First-principles data

pristine (0001) facet of α-phase Al2O3, surface Al atom (bonded to 3 O, and to I of the adsorbate; 0.4 Å above the adsorbate-free surface's top heavy atom; one of 3 alike) beside intact adsorbed TiI4, coverage = 0.73/nm2 by r2SCAN on r2SCAN+rVV10 geometries (remark: partly dissociated, with a bond stretched by over 18%; at best metastable, as a reacted form is lower) → net Bader charge of the aluminum atom in the ground state 2.43 e, q_Bader(Al) with the core hole (hole charge included) 2.62 e, difference between the highest and lowest initial-state Al 2p3/2 shifts of like atoms 0.16 eV